rhombohedral AuTi5N4 (space group R-3m) by r²SCAN => Fermi-level DOS including spin-orbit effects 0.62 per eV per atom